First-principles data

Within r2SCAN with the gap of HSE06, with independent particles, BaBi2Ta2O9 [Fmm2] (gap: HSE06, wavelength: 242, period: 100, width: 30, height: 150) is found to have a refractive index n of the film at 242 nm of 2.98 and a k_film(242 nm) of 0.21.